Simulation summary

| Crystal | Space group | System | Functional | Remark | Result |
|---|---|---|---|---|---|
| wolframite-type indium orthovanadate | - | hydrogen-on-oxygen substitution (H(O)) (4-fold site), 1 in 32 | r²SCAN | - | energy of substitution 3.01 eV |
| Ba2InO3Br | P4/nmm | (100) surface, 10.6 Å film | DFT-LDA | - | ionization potential 4.94 eV |
| MgHgTe2 | Pmn21 | - | GLLB-SC | - | harmonic mean of the directional hole effective masses 0.458 m_e |
| La2PTe | Pmmn | - | r²SCAN | - | D_calc 5.841 g/cm³; average distance from each atom to its closest neighbor 3.007 Å; lattice constant a 4.355 Å; b lattice parameter 6.290 Å; c lattice constant 9.059 Å; average distance from P to its 6 nearest neighbors 3.023 Å |
| CaCu4As2 | R-3m | Hg substituting for Cu (next to 4 As and 6 Cu), 1 in 16 | GAM | doubtful: it includes the strain energy of another functional's geometry | energy of substitution 1.88 eV |
| CaGa4 | I4/mmm | (100) surface, 13.0 Å film | HSE | - | average DOS within approximately ±0.2 eV of the Fermi level 0.226 states/eV per atom |
| Ti2Sn(001) surface | Cmcm | 8.9 Å film | HSE | - | WF 4.22 eV |
| CaZn2Bi2 | P-3m1 | - | PET-OMat-S (machine-learned potential) | - | heat of formation -0.24 eV/atom |
| Y4ZnGa3 | Imm2 | - | r²SCAN | - | heat of formation -0.67 eV/atom |
| InSbSTe2 | Pm | sheet, 1 layer | rVV10 | - | cleaving energy 0.41 J m-2 |
| Ti4Ag3 | I4/mmm | - | GGA-PBEsol | - | V/N 16.6 Å^3/atom |
| K2NaInP2 | C2/c | neutral potassium vacancy (VK), 24-atom cell | AM05 | doubtful: the moment doesn't fit the electron count, so bands are partly filled on this k-mesh | net spin magnetization integrated over the cell 0.674 Bohr magnetons; maximum local spin moment 0.136 Bohr magnetons |
| Y2RuCo | - | (110)-cut slab, about 7 Å thick | r²SCAN | doubtful | WF 3.69 eV |
| MgHf3N(110) surface | Cmcm | 12.5 Å film | HSE12s | - | WF 3.24 eV |
| SrAu2Cu(10-10) surface | R-3m | 6.4 Å film | GGA-PBEsol | - | E_surf 1.06 J m-2 |
| CaBi(10-10) surface | P63/mmc | 16.8 Å film | DFT-LDA | doubtful | WF 3.13 eV |
| TaSn2Se6 | C2/m | sheet, 1 layer | HSE06+D3(BJ) | doubtful: it includes the strain energy of another functional's geometry | heat of formation -0.39 eV/atom |
| Hf3TiN4 | P4/mmm | O substituting for N (next to 2 Hf and 4 Ti), 1 in 16 | DFT-LDA | doubtful: it includes the strain energy of another functional's geometry | energy of substitution -1.27 eV |
| SnSi2Ge3 | C2221 | - | GFN1-xTB (tight binding) | - | isotropic shear modulus μ (Hill approximation) 33.56 GPa; polycrystalline Young's modulus (Hill) 87.58 GPa; Poisson's ratio (Voigt–Reuss–Hill average) 0.305; theoretical Vickers hardness (H_v, empirical model) 5.068 GPa; v_L (polycrystal) 5.181 km/s; polycrystalline shear wave velocity 2.745 km/s |
| MgCdTe2 | Cm | - | r²SCAN | - | heat of formation -0.81 eV/atom |
| hexagonal diamond Si | P63/mmc | (10-11) surface, 13.2 Å film, hydrogen-capped | GGA-PBEsol | - | surface energy γ relative to the bulk crystal and gas-phase H2 0.325 J m-2 |
| B7N5P2 | R3m | - | r²SCAN | - | heat of formation -0.60 eV/atom |
| Pt3Cu4 | C2/m | - | PET-OMAD-S (machine-learned potential) | - | heat of formation -0.11 eV/atom |
| Ti3ZnAl | Cmcm | - | PET-OMat-S (machine-learned potential) | - | V/N 16.2 Å^3/atom |